Within TASK, TiVCoAl (F-43m, No. 216) (remark: doubtful) is found to have a maximum atom-resolved spin moment of 2.658 μB.
Within r²SCAN, Re substituting for Sn in Sr2SnO4 (P42/ncm) (1 in 4) (remark: doubtful: two programs disagree under PBEsol) is found to have a maximum atom-resolved spin moment of 1.678 μB.
Within revPBE0, ScVP2O8 (C2/m, No. 12) is found to have a maximum atom-resolved spin moment of 1.879 μB.
Within PBEsol, Li11PbNb4O16 (P2, No. 3) is found to have a maximum atom-resolved spin moment of 0.423 μB.
Within WC, the (11-20) MgSnCoF6 surface (P312, No. 149) (10.6 Å slab) is found to have a maximum atom-resolved spin moment of 2.597 μB.
Y3MnAlS7 (P6_3, No. 173) was studied in LDA (remark: not the ground state), where its maximum atom-resolved spin moment equals 4.285 μB.
HCuTlSeO5 (P21/m) was studied in rVV10 (remark: not the ground state), where its maximum atom-resolved spin moment equals 0.637 μB.
Within SCAN+rVV10, DyAgCu4 (F-43m, No. 216) is found to have a maximum atom-resolved spin moment of 4.675 μB.
Within HSEsol, ScRuPb2O6 (P2_1/c, No. 14) (remark: not the ground state) is found to have a maximum atom-resolved spin moment of 1.756 μB.
Within PBEsol, the (110) Cs2NaTiCl6 surface (Fm-3m, No. 225) (7.3 Å slab) is found to have a maximum atom-resolved spin moment of 0.813 μB.
Within r²SCAN, the (10-10) GdLa2O3 surface (P-3m1, No. 164) (12.2 Å slab) (remark: doubtful: the result may have an error that comes from the set-up or the analysis) is found to have a maximum atom-resolved spin moment of 6.956 μB.
Within r²SCAN+D3(BJ)-ATM, a chlorine-for-oxygen substitution in Ca3BSbO3 (P6_3/mmc, No. 194) (1-in-18 replacement) is found to have a maximum atom-resolved spin moment of 0.028 μB.